Calculated properties

* LaYAl2O6 (space group R32), -3% biaxial (10-10) strain at constant perpendicular cell length: MACE-MPA-0 (machine-learned potential) mean in-plane stress (negative in compression) -15.87 GPa